First-principles data

hexagonal La₂O₃, bismuth dopant on a lanthanum site (BiLa), charge +1, spin 1/2, about C3v symmetry, nucleus: La with 7 O at 2.35 to 2.71 Å, 2.48 Å from the atom with the most spin, mean of 6 alike / DFT-HSE06 (remark: this charge is never the stable one; the isotropic part lacks core polarization) / ¹³⁹La A-tensor principal component (smallest in magnitude) -1.63 MHz / intermediate-magnitude principal value of the ¹³⁹La hyperfine tensor -2.02 MHz / principal ¹³⁹La hyperfine coupling of largest magnitude 2.25 MHz